Computed values

PBEsol run on Cd knocked out of GaSb at −1.5% strain finished: energy of the Frenkel pair = 2.45 eV